First-principles data

Compound & Space group & Case & Method & Result \\
\hline
Cd$_4$HgSe$_2$Te$_3$ & Imm2, #44 & (100) biaxial strain, ε = -0.5% & r²SCAN & E$_{strain}$ 0.361 meV/atom; mean in-plane normal stress in the tension-positive convention -0.341 GPa \\
Cs2CuBiBr6 & Fm-3m & - & GGA-PBEsol & calculated bandgap 0.5 eV \\
RuCo & Pm-3m, #221 & - & GGA-PBE & density of states within about 0.2 eV of the Fermi energy 1.754 states/eV per atom; mean Fermi velocity ⟨v$_F$⟩ 3.174 10⁵ m/s; near-E$_F$ spin polarization -46.31 %; maximum site-projected spin moment 1.393 μB \\
Hf2TaNiSi4 & Pm & - & MACE-MPA-0 (machine-learned potential) & softest optical mode frequency at q = 0 (negative if unstable) 84.10 cm⁻¹ \\